CaCuAu3 (I4mm, No. 107) by r2SCAN => formation energy per atom -0.4 eV per atom